DFT results

freestanding nanosheet of polar Pmn2_1-phase HfO2 with (101) faces and 6 cation layers, (hkl) on the 3.4 × 5.1 × 3.8 Å cell, H2O coverage of 1 per 26 Å² in-plane cell on each side, faces designated by the polarization before relaxation | r2SCAN+rVV10 (remark: not checked against measurements; the film left that phase as it relaxed, and what it became depends on the search) | mean bond distance from O to its 2 nearest-neighbor cations at the surface the polarization points away from: 2.00 Å | Bader charge averaged over O atoms bound to 2 cations on the face with negative polarization charge: -1.25 e | mean bond distance from O to its 3 nearest-neighbor cations at the surface the polarization points away from: 2.15 Å | Bader charge averaged over O atoms bound to 3 cations on the face with negative polarization charge: -1.35 e | mean bond length ⟨d⟩ between OH and its 2 cation neighbours on the face with negative bound charge: 2.16 Å | average Bader charge of OH coordinated to 2 cations on the negatively polarized surface: -0.68 e
isolated slab with 12 metal-atom layers built from bulk antipolar Pbca Hf0.5Zr0.5O2 in the (011) orientation, indices in the a, b, c = 10.0, 5.2, 5.1 Å setting, Hf/Zr alternating plane by plane, adsorbate-free | r2SCAN+rVV10 (remark: not checked against measurements) | mean bond distance from O to its 2 nearest-neighbor cations at the surface where the vacuum level is higher: 2.01 Å | average Bader charge of 2-fold cation-coordinated oxygen at the higher-vacuum-level surface: -1.26 e | mean bond distance from O to its 3 nearest-neighbor cations at the surface where the vacuum level is higher: 2.14 Å | average Bader charge of 3-fold cation-coordinated oxygen at the higher-vacuum-level surface: -1.32 e
freestanding rutile-type GeO2 (P42/mnm) nanosheet with (110) faces and a thickness of 4 cation layers, 2×1 supercell, 1 × (O adsorbed as peroxide) per 36 Å² cell on each surface | r2SCAN+rVV10 (remark: not checked against measurements) | mean surface M–(μ_2-O) bond distance: 1.79 Å | ⟨q_Bader⟩ of surface O_2c: -1.19 e | mean surface M–(μ_3-O) bond distance: 1.92 Å | ⟨q_Bader⟩ of surface O_3c: -1.26 e | mean bond length of peroxide O bound to 1 cation (at the surface): 1.94 Å | mean Bader charge of peroxide O bound to 1 cation (at the surface): -0.52 e